Pt(CH3)2 + N2O → PtO(CH3)2 + N2 (O transfer, gas phase)
functional: ωB97M-V//ωB97X-D3(BJ)
transmission coefficient κ (Eckart tunneling, highest TS, 100 °C): 1.6
transmission coefficient κ (Eckart tunneling, highest TS, 200 °C): 1.3
transmission coefficient κ (Eckart tunneling, highest TS, 300 °C): 1.2
transmission coefficient κ (Eckart tunneling, highest TS, 400 °C): 1.1

gas-phase ligand exchange Ir(MeCp)(chd) + AlCl3 → Ir(chd)Cl + Al(MeCp)Cl2, chd: 1,3-cyclohexadiene
functional: ωB97M-V//ωB97X-D3(BJ)
transmission coefficient κ (Eckart tunneling, highest TS, 100 °C): 1
transmission coefficient κ (Eckart tunneling, highest TS, 200 °C): 1
transmission coefficient κ (Eckart tunneling, highest TS, 300 °C): 1
transmission coefficient κ (Eckart tunneling, highest TS, 400 °C): 1

gas-phase reaction Si(CH3)2(N(CH3)2)2 + B(OH)(OSiH3)2 → Si(CH3)2(N(CH3)2)(OB(OSiH3)2) + HN(CH3)2, second reactant: a molecular model of boron's hydroxyl; surface modeled: silica
functional: ωB97M-V//ωB97X-D3(BJ)
transmission coefficient κ (Eckart tunneling, highest TS, 100 °C): 1
transmission coefficient κ (Eckart tunneling, highest TS, 200 °C): 1
transmission coefficient κ (Eckart tunneling, highest TS, 300 °C): 1
transmission coefficient κ (Eckart tunneling, highest TS, 400 °C): 1

the gas-phase reaction MoOCl4 + SiF(OSiH3)3 → Mo(OSi(OSiH3)3)Cl4F, second reactant: a molecular model of a fluoride; surface modeled: silica
functional: ωB97M-V//ωB97X-D3(BJ)
transmission coefficient κ (Eckart tunneling, highest TS, 100 °C): 1
transmission coefficient κ (Eckart tunneling, highest TS, 200 °C): 1
transmission coefficient κ (Eckart tunneling, highest TS, 300 °C): 1
transmission coefficient κ (Eckart tunneling, highest TS, 400 °C): 1

gas-phase silylation Ru(CH3)Cp(CO)2 + SiH4 → Ru(SiH3)Cp(CO)2 + CH4
functional: ωB97M-V//ωB97X-D3(BJ)
transmission coefficient κ (Eckart tunneling, highest TS, 100 °C): 1
transmission coefficient κ (Eckart tunneling, highest TS, 200 °C): 1
transmission coefficient κ (Eckart tunneling, highest TS, 300 °C): 1
transmission coefficient κ (Eckart tunneling, highest TS, 400 °C): 1

gas-phase silylation Ta((CH3)3CN)(N(CH3)2)3 + Si2H6 → Ta((CH3)3CN)(N(CH3)2)2(SiH3) + SiH3N(CH3)2
functional: ωB97M-V//ωB97X-D3(BJ)
transmission coefficient κ (Eckart tunneling, highest TS, 100 °C): 1
transmission coefficient κ (Eckart tunneling, highest TS, 200 °C): 1
transmission coefficient κ (Eckart tunneling, highest TS, 300 °C): 1
transmission coefficient κ (Eckart tunneling, highest TS, 400 °C): 1

gas-phase reaction SiCl(CH3)3 + Si(OCH3)(OSiH3)3 → Si(CH3)3(OSi(OSiH3)3) + CH3Cl, second reactant: a molecular model of a methoxy group; surface modeled: silica
functional: ωB97M-V//ωB97X-D3(BJ)
transmission coefficient κ (Eckart tunneling, highest TS, 100 °C): 1.2
transmission coefficient κ (Eckart tunneling, highest TS, 200 °C): 1.1
transmission coefficient κ (Eckart tunneling, highest TS, 300 °C): 1.1
transmission coefficient κ (Eckart tunneling, highest TS, 400 °C): 1.1

addition reaction MoOCl4 + BH3 → MoH(BH2O)Cl4 in the gas phase
functional: ωB97M-V//ωB97X-D3(BJ)
transmission coefficient κ (Eckart tunneling, highest TS, 100 °C): 1
transmission coefficient κ (Eckart tunneling, highest TS, 200 °C): 1
transmission coefficient κ (Eckart tunneling, highest TS, 300 °C): 1
transmission coefficient κ (Eckart tunneling, highest TS, 400 °C): 1

gas-phase reaction MoOCl4 + SiF(OSiH3)3 → MoOCl3F + SiCl(OSiH3)3, second reactant: a molecular model of a fluoride; surface modeled: silica
functional: ωB97M-V//ωB97X-D3(BJ)
transmission coefficient κ (Eckart tunneling, highest TS, 100 °C): 1
transmission coefficient κ (Eckart tunneling, highest TS, 200 °C): 1
transmission coefficient κ (Eckart tunneling, highest TS, 300 °C): 1
transmission coefficient κ (Eckart tunneling, highest TS, 400 °C): 1

gas-phase abstraction from AlH(CH3)2 by atomic hydrogen to form Al(CH3)2 and H2
functional: ωB97M-V//ωB97X-D3(BJ)
transmission coefficient κ (Eckart tunneling, highest TS, 100 °C): 1
transmission coefficient κ (Eckart tunneling, highest TS, 200 °C): 1
transmission coefficient κ (Eckart tunneling, highest TS, 300 °C): 1
transmission coefficient κ (Eckart tunneling, highest TS, 400 °C): 1

gas-phase oxidative addition of CH3CH2I to Co(CO)3 to form Co(C2H5)I(CO)3
functional: ωB97M-V//ωB97X-D3(BJ)
transmission coefficient κ (Eckart tunneling, highest TS, 100 °C): 1.1
transmission coefficient κ (Eckart tunneling, highest TS, 200 °C): 1.1
transmission coefficient κ (Eckart tunneling, highest TS, 300 °C): 1
transmission coefficient κ (Eckart tunneling, highest TS, 400 °C): 1

gas-phase proton-transfer reaction NbCl5 + CH3OH → Nb(CH3O)Cl4 + HCl
functional: ωB97M-V//ωB97X-D3(BJ)
transmission coefficient κ (Eckart tunneling, highest TS, 100 °C): 1
transmission coefficient κ (Eckart tunneling, highest TS, 200 °C): 1
transmission coefficient κ (Eckart tunneling, highest TS, 300 °C): 1
transmission coefficient κ (Eckart tunneling, highest TS, 400 °C): 1

exchange reaction TiI4(g) + SiH2Cl2(g) → TiClI3(g) + SiH2ClI(g)
functional: ωB97M-V//ωB97X-D3(BJ)
transmission coefficient κ (Eckart tunneling, highest TS, 100 °C): 1
transmission coefficient κ (Eckart tunneling, highest TS, 200 °C): 1
transmission coefficient κ (Eckart tunneling, highest TS, 300 °C): 1
transmission coefficient κ (Eckart tunneling, highest TS, 400 °C): 1

reaction Rh(CH2CHCH2)(CO)2(g) + SiH3N(CH3)2(g) → Rh(N(CH3)2)(CO)2(g) + SiH3CH2CHCH2(g) (ligand exchange)
functional: ωB97M-V//ωB97X-D3(BJ)
transmission coefficient κ (Eckart tunneling, highest TS, 100 °C): 1
transmission coefficient κ (Eckart tunneling, highest TS, 200 °C): 1
transmission coefficient κ (Eckart tunneling, highest TS, 300 °C): 1
transmission coefficient κ (Eckart tunneling, highest TS, 400 °C): 1

vapor-phase conversion of Ga(CH3)3 and OH into Ga(CH2)(CH3)2 and H2O by an abstraction mechanism
functional: ωB97M-V//ωB97X-D3(BJ)
transmission coefficient κ (Eckart tunneling, highest TS, 100 °C): 1
transmission coefficient κ (Eckart tunneling, highest TS, 200 °C): 1
transmission coefficient κ (Eckart tunneling, highest TS, 300 °C): 1
transmission coefficient κ (Eckart tunneling, highest TS, 400 °C): 1

gas-phase reaction Hf(MeCp)2(CH3)2 + SiH3NHSiH3 → Hf(N(SiH3)2)(MeCp)(CH3)2 + MeCpH, second reactant: a molecular model of an imide bridge; surface modeled: silicon nitride; MeCpH: 1-methylcyclopentadiene
functional: ωB97M-V//ωB97X-D3(BJ)
transmission coefficient κ (Eckart tunneling, highest TS, 100 °C): 3.6
transmission coefficient κ (Eckart tunneling, highest TS, 200 °C): 2.1
transmission coefficient κ (Eckart tunneling, highest TS, 300 °C): 1.6
transmission coefficient κ (Eckart tunneling, highest TS, 400 °C): 1.4

gas-phase proton-transfer reaction SiCl(CH3)3 + HI → SiI(CH3)3 + HCl
functional: ωB97M-V//ωB97X-D3(BJ)
transmission coefficient κ (Eckart tunneling, highest TS, 100 °C): 1
transmission coefficient κ (Eckart tunneling, highest TS, 200 °C): 1
transmission coefficient κ (Eckart tunneling, highest TS, 300 °C): 1
transmission coefficient κ (Eckart tunneling, highest TS, 400 °C): 1

oxidative addition Ir(acac)(CO)2 (g) + H2 (g) → IrH2(acac)(CO)2 (g), acac: acetylacetonate
functional: ωB97M-V//ωB97X-D3(BJ)
transmission coefficient κ (Eckart tunneling, highest TS, 100 °C): 1.1
transmission coefficient κ (Eckart tunneling, highest TS, 200 °C): 1
transmission coefficient κ (Eckart tunneling, highest TS, 300 °C): 1
transmission coefficient κ (Eckart tunneling, highest TS, 400 °C): 1

the gas-phase ligand exchange SiHCl3 + AlH(CH3)2 → SiH2Cl2 + Al(CH3)2Cl
functional: ωB97M-V//ωB97X-D3(BJ)
transmission coefficient κ (Eckart tunneling, highest TS, 100 °C): 1
transmission coefficient κ (Eckart tunneling, highest TS, 200 °C): 1
transmission coefficient κ (Eckart tunneling, highest TS, 300 °C): 1
transmission coefficient κ (Eckart tunneling, highest TS, 400 °C): 1

addition reaction Rh(acac)(g) + H2O(g) → RhH(acac)(OH)(g), acac: acetylacetonate
functional: ωB97M-V//ωB97X-D3(BJ)
singlet-path transmission coefficient κ (Eckart tunneling, highest TS, 100 °C): 2
singlet-path transmission coefficient κ (Eckart tunneling, highest TS, 200 °C): 1.5
singlet-path transmission coefficient κ (Eckart tunneling, highest TS, 300 °C): 1.3
singlet-path transmission coefficient κ (Eckart tunneling, highest TS, 400 °C): 1.2

gas-phase ligand exchange Ru(EtCp)(dmpd) + Al(CH3)3 → Ru(dmpd)(CH3) + Al(EtCp)(CH3)2, dmpd: 2,4-dimethylpentadienyl
functional: ωB97M-V//ωB97X-D3(BJ)
transmission coefficient κ (Eckart tunneling, highest TS, 100 °C): 1
transmission coefficient κ (Eckart tunneling, highest TS, 200 °C): 1
transmission coefficient κ (Eckart tunneling, highest TS, 300 °C): 1
transmission coefficient κ (Eckart tunneling, highest TS, 400 °C): 1

gas-phase reaction MoOF4 + cyclo[OSiH2OSiH2] → MoO(OSiH2OSiH2F)F3, second reactant: a molecular model of a siloxane ring of two Si; surface modeled: silica
functional: ωB97M-V//ωB97X-D3(BJ)
transmission coefficient κ (Eckart tunneling, highest TS, 100 °C): 1
transmission coefficient κ (Eckart tunneling, highest TS, 200 °C): 1
transmission coefficient κ (Eckart tunneling, highest TS, 300 °C): 1
transmission coefficient κ (Eckart tunneling, highest TS, 400 °C): 1

gas-phase reaction Hf(MeCp)2(CH3)2 + SiH3OH → Hf(OSiH3)(MeCp)(CH3)2 + MeCpH, second reactant: a molecular model of a lone silanol, in its smallest model; surface modeled: silica; MeCpH: 1-methylcyclopentadiene
functional: ωB97M-V//ωB97X-D3(BJ)
transmission coefficient κ (Eckart tunneling, highest TS, 100 °C): 2.8
transmission coefficient κ (Eckart tunneling, highest TS, 200 °C): 1.9
transmission coefficient κ (Eckart tunneling, highest TS, 300 °C): 1.5
transmission coefficient κ (Eckart tunneling, highest TS, 400 °C): 1.3

gas-phase oxidative addition of SiH2Cl2 to PtCl2(CO) to form Pt(SiH2Cl)Cl3(CO)
functional: ωB97M-V//ωB97X-D3(BJ)
transmission coefficient κ (Eckart tunneling, highest TS, 100 °C): 1
transmission coefficient κ (Eckart tunneling, highest TS, 200 °C): 1
transmission coefficient κ (Eckart tunneling, highest TS, 300 °C): 1
transmission coefficient κ (Eckart tunneling, highest TS, 400 °C): 1